With r2SCAN+rVV10, we obtain for P4/mmm MnPd(001) on Pnma CaZrO3(010) a d_min (film–substrate) of 2.00 Å and an interface dipole Δ of 1.72 eV.